Computed values

With r²SCAN, we obtain for aluminum segregated at the Ir(111)∥TiN(001) coincidence interface (most energetically favourable site, 1 impurity atom per 1.02 nm², cell matching 16:11, misorientation 4.3°, strain on TiN 3.6%/0.3%) (remark: an idealized interface, with no sites tried inside the TiN) a shortest Al-Ir distance from the solute of 2.63 Å, a Bader charge of the Al solute of 2.31 e and a Voronoi volume of the Al solute of 13.9 Å³.